4H-SiC, nearest-neighbor B(C)–Fᵢ pair, 4H polytype, charge +1, spin 1/2, on the quasi-cubic site of C, about Cs symmetry, nucleus: C with 4 Si at 1.84 to 1.91 Å, 2.92 Å from the atom with the most spin by DD-PBE0 on HSE06 geometries => isotropic ¹³C hyperfine coupling constant 22.9 MHz, b(¹³C) (where A∥ = a + 2b) 10.9 MHz, ∫(ρ↑ − ρ↓) dV over the atom's Voronoi cell 0.100 electrons